tetragonal Nb<sub>8</sub>Re (I4/mmm), at 12 GPa
functional: GFN1-xTB (tight binding)
volume: 16.9 Å³/atom

C6HI2N3O6 (C2), at 1.5 GPa
functional: GW (G₀W₀@r²SCAN)
theoretical smallest direct gap: 4.116 eV